Computed values

Compound & Space group & System & Method & Remark & Result \\
\hline
Be2Ge2PSbAs2 & C2 & - & r²SCAN & - & bulk modulus 74 GPa \\
SnSeTe & Pnma, #62 & (0 1 0)-oriented surface, 4.0 Å film & rev-vdW-DF2 & doubtful & density of states within about 0.2 eV of the Fermi level 0.857 states/eV per atom \\